formula  symmetry  method  volume [Å³/atom]
Mg32BeV7O40  P4/m  r²SCAN+U  9.4